the learned potential PET-MAD, at its own relaxed structure and not DFT's predicts that monoclinic AgAl3O5 (space group C2/m) has a volume in a learned potential, at its own relaxed structure of 9.90 Å³ per atom, a formation energy in a learned potential, at its own relaxed structures of -2.744 eV per atom and an energy above rivals in a learned potential, at its own relaxed structures of 61 meV per atom.
r2SCAN+rVV10 gives orthorhombic Rh3SbTe5 (space group Pnma) an energy of formation of -0.5 eV per atom.
r2SCAN gives orthorhombic TaMo2C2 (space group Pnma) a density of 11.05 g/cm³, an energy above competing phases of 19 meV/atom, a cohesive energy of 7.22 eV/atom and a states at Fermi level of 0.45 per eV per atom.
r2SCAN gives orthorhombic Mn2Ni2SiAs (space group Pmc21) a shear modulus of 61 GPa and a Young's modulus of 159 GPa.
r2SCAN predicts that monoclinic Mg4TaN4 (space group P21/c) has a volume of 12 Å³ per atom.
r2SCAN gives Fe4Ni5Sn9 (space group Cmmm) a largest atomic moment of 2.54 μB, a magnetisation of 0.00 T, a size of the spin polarisation at Fermi level of 0.00 % and a lead of parallel spins over the best other order of -127 meV per magnetic atom.
r2SCAN+rVV10 gives SiS (space group Cmcm) an energy of formation of -0.5 eV per atom.
r2SCAN predicts that tetragonal La2NbO4 (space group P4/mmm) (remark: the magnetic order is undecided) has a net moment of 0.0 μB per atom.